| formula | symmetry | case | method | remark | result |
|---|---|---|---|---|---|
| diamond cubic silicon | #227 | Si–Bi defect pair (Si_i–Bi_Si), total spin moment of 1 μB in the +2 charge state and 0 μB in the +1 charge state, with a metastable structure in the +2 charge state | HSE06 + one-dimensional multiphonon theory | one charge is never the lowest (negative U); the pair isn't bound at some charges; one vibration describes it poorly; such values missed their lab check badly, and real capture can be far faster | direct multiphonon capture cross-section at 300 K (hole capture at charge +1) 6.7e-17 cm²; direct multiphonon capture cross-section at 150 K (hole capture at charge +1) 6.1e-18 cm²; direct multiphonon capture cross-section at 450 K (hole capture at charge +1) 1.5e-16 cm²; direct multiphonon capture coefficient at 300 K (hole capture at charge +1) 1e-09 cm³/s; activation energy of the capture cross-section near 300 K (hole capture at charge +1) 0.06 eV |
| 2H-aluminum nitride | - | P substituting for N (P_N), M_tot = 1 μ_B at q = +1, M_tot = 0 μ_B at q = 0 | r2SCAN + one-dimensional multiphonon theory with HSE06 coupling | from an extrapolated curve; near or past the s-wave limit, so it only shows fast capture; depends on where the coupling is taken; such values missed their lab check badly, and real capture can be far faster | direct multiphonon capture cross-section at 300 K (hole capture at charge 0) 2.9e-14 cm² |
| alpha-quartz SiO2 | P3221 | Hf on Si's site next to interstitial Na, net spin 0 μB at charge +1 and 1 μB at charge 0 | HISS + one-dimensional multiphonon theory with HSE06 coupling | one charge is never the lowest (negative U); the carrier changes its orbital on the way; from an extrapolated curve; near or past the s-wave limit, so it only shows fast capture; such values missed their lab check badly, and real capture can be far faster | direct multiphonon capture cross-section at 300 K (electron capture at charge +1) 2.5e-12 cm² |
| wurtzite zinc(II) oxide | #186 | Ir substituting for Zn (Ir_Zn), M_tot = 1 μ_B at q = +2, M_tot = 2 μ_B at q = +1 | r2SCAN + one-dimensional multiphonon theory with HSE06 coupling | from an extrapolated curve; such values missed their lab check badly, and real capture can be far faster | direct multiphonon capture cross-section at 300 K (electron capture at charge +2) 3.6e-14 cm² |
| wurtzite gallium(III) nitride | #186 | H–P defect pair (H_i–P_N), total spin moment of 1 μB in the 0 charge state and 0 μB in the -1 charge state, with a metastable structure in the 0 charge state | r2SCAN + one-dimensional multiphonon theory with HSE06 coupling | one charge is never the lowest (negative U); such values missed their lab check badly, and real capture can be far faster | direct multiphonon capture cross-section at 300 K (electron capture at charge 0) 1.2e-14 cm² |
| MgO | Fm-3m | Cu on Mg's site, net spin 1 μB at charge 0 and 0 μB at charge -1 | HSE06 + one-dimensional multiphonon theory | such values missed their lab check badly, and real capture can be far faster | direct multiphonon capture cross-section at 300 K (electron capture at charge 0) 8.2e-18 cm²; direct multiphonon capture cross-section at 150 K (electron capture at charge 0) 6.9e-18 cm²; direct multiphonon capture cross-section at 450 K (electron capture at charge 0) 1.4e-17 cm²; direct multiphonon capture coefficient at 300 K (electron capture at charge 0) 1.6e-10 cm³/s; activation energy of the capture cross-section near 300 K (electron capture at charge 0) 0.03 eV |
| HfZrO4 (HZO) | #7 | Si substituting for Hf (Si_Hf), M_tot = 1 μ_B at q = -1, M_tot = 0 μ_B at q = -2 | DD-r2SCAN + one-dimensional multiphonon theory with HSE06 coupling | a lower electronic state was found; such values missed their lab check badly, and real capture can be far faster | direct multiphonon capture cross-section at 300 K (electron capture at charge -1) 9e-17 cm² |
| Si2N2O | Cmc21 | C on N's site, net spin 1 μB at charge 0 and 0 μB at charge -1 | DD-r2SCAN + one-dimensional multiphonon theory with HSE06 coupling | other routes probably dominate; such values missed their lab check badly, and real capture can be far faster | direct multiphonon capture cross-section at 300 K (hole capture at charge -1) 9.4e-23 cm² |
| sapphire (aluminum oxide) | - | vacancy–Ge defect pair (V_O–Ge_Al), total spin moment of 0 μB in the +3 charge state and 1 μB in the +2 charge state, with a metastable structure in the +3 charge state | HISS + one-dimensional multiphonon theory with HSE06 coupling | one charge is never the lowest (negative U); the pair isn't bound at some charges; the repulsion is overstated; such values missed their lab check badly, and real capture can be far faster | direct multiphonon capture cross-section at 300 K (hole capture at charge +2) 5.7e-24 cm² |
| β-Ga2O3 | C2/m | Au on Ga's site, on the Ga site with 6 O neighbours at a mean 2.00 Å, net spin 1 μB at charge +1 and 0 μB at charge 0 | r2SCAN + one-dimensional multiphonon theory with HSE06 coupling | the host also self-traps holes; from an extrapolated curve; depends on where the coupling is taken; such values missed their lab check badly, and real capture can be far faster | direct multiphonon capture cross-section at 300 K (hole capture at charge 0) 2.8e-15 cm² |
| beta-silicon nitride | - | vacancy–P defect pair (V_N–P_Si), 3-fold Si-coordinated N site, mean distance 1.74 Å, total magnetic moment 0 μB for q = 0 and 1 μB for q = -1 | r2SCAN + one-dimensional multiphonon theory with HSE06 coupling | one charge is never the lowest (negative U); from an extrapolated curve; depends on where the coupling is taken; such values missed their lab check badly, and real capture can be far faster | direct multiphonon capture cross-section at 300 K (electron capture at charge 0) 2.2e-16 cm² |
| rhombohedral LaAlO3 | R-3c | vacancy of O, net spin 1 μB at charge +1 and 0 μB at charge 0 | HISS + one-dimensional multiphonon theory with HSE06 coupling | such values missed their lab check badly, and real capture can be far faster | direct multiphonon capture cross-section at 300 K (electron capture at charge +1) 2.5e-14 cm² |
| ZnTe | F-43m | interstitial H, net spin 0 μB at charge +1 and 1 μB at charge 0 | HISS + one-dimensional multiphonon theory with HSE06 coupling | one charge is never the lowest (negative U); from an extrapolated curve; such values missed their lab check badly, and real capture can be far faster | direct multiphonon capture cross-section at 300 K (electron capture at charge +1) 1.1e-13 cm² |
| m-zirconium dioxide | - | Se substituting for O (Se_O), O site, CN = 3 (Zr), d_avg = 2.09 Å, M = 0 μB (q = +2), 1 μB (q = +1), metastable at q = +2 | HSE06 + one-dimensional multiphonon theory | it has rearranged away from the named sites; one charge is never the lowest (negative U); from an extrapolated curve; other routes probably dominate; depends on where the coupling is taken; such values missed their lab check badly, and real capture can be far faster | direct multiphonon capture cross-section at 300 K (electron capture at charge +2) 1.2e-15 cm²; direct multiphonon capture cross-section at 150 K (electron capture at charge +2) 1.5e-15 cm²; direct multiphonon capture cross-section at 450 K (electron capture at charge +2) 1.3e-15 cm²; direct multiphonon capture coefficient at 300 K (electron capture at charge +2) 8.2e-09 cm³/s; activation energy of the capture cross-section near 300 K (electron capture at charge +2) 0.00 eV |
| rutile titania | - | vanadium substituting for Ti, M_tot = 1 μ_B at q = 0, M_tot = 2 μ_B at q = -1 | HSE06 + one-dimensional multiphonon theory | depends on the cell's size; such values missed their lab check badly, and real capture can be far faster | direct multiphonon capture cross-section at 300 K (electron capture at charge 0) 1.2e-15 cm²; direct multiphonon capture cross-section at 150 K (electron capture at charge 0) 1.9e-15 cm²; direct multiphonon capture cross-section at 450 K (electron capture at charge 0) 8.4e-16 cm²; direct multiphonon capture coefficient at 300 K (electron capture at charge 0) 1.4e-08 cm³/s; activation energy of the capture cross-section near 300 K (electron capture at charge 0) -0.02 eV |
| hexagonal boron nitride | - | N monovacancy (V_N), M_tot = 1 μ_B at q = 0, M_tot = 0 μ_B at q = -1 | HISS + one-dimensional multiphonon theory with HSE06 coupling | such values missed their lab check badly, and real capture can be far faster | direct multiphonon capture cross-section at 300 K (electron capture at charge 0) 2.7e-16 cm² |